Computed values

Calculations on the neutral V(Si) defect (site 1 of 2) in SnGeSi2O8 [Cmm2] (24-atom supercell, elemental reference states) with MACE-MPA-0 (machine-learned potential) yield a defect formation enthalpy ΔHf of 12.6 eV. Calculations on the neutral V(N) defect (site 4 of 4) in CrMoN2 [P3m1] (32-atom supercell, elemental reference states) with GGA-PBEsol yield a defect formation enthalpy ΔHf of 1.5 eV. Calculations on the neutral V(Al) defect (site 2 of 2) in Al2BAs3 [P3m1] (24-atom supercell, elemental reference states) with GGA-PBE yield a defect formation enthalpy ΔHf of 3.0 eV. With GGA-PBEsol, we obtain for a neutral P vacancy (next to 4 Al) in In2GaAl2P5 [I-4m2] (30-atom cell, from the pure elements) a defect formation enthalpy ΔHf of 4.2 eV. Calculations on the neutral V(S) defect (next to 4 Cd) in Cd3Hg3S2Se4 [P3m1] (36-atom supercell, elemental reference states) with DFT-LDA (remark: doubtful: it includes the strain energy of another functional's geometry) yield a defect formation enthalpy ΔHf of 3.4 eV. Calculations on the neutral Ti(i) defect in TaTiSe4 [P-6m2] (24-atom supercell, elemental reference states) with PBE+D3(BJ) yield a defect formation enthalpy ΔHf of -2.5 eV. Calculations on the neutral V(Ca) defect in 6R-CaGe2 (supercell size: 24 atoms, chemical potential limit: Ca-rich) with vdW-DF-cx (remark: doubtful: it includes the strain energy of another functional's geometry) yield a defect formation enthalpy ΔHf of 2.8 eV. Calculations on the neutral V(Ge) defect in Pb3C2Ge [P3m1] (24-atom supercell, elemental reference states) with revPBE+D3(BJ) yield a defect formation enthalpy ΔHf of -1.3 eV.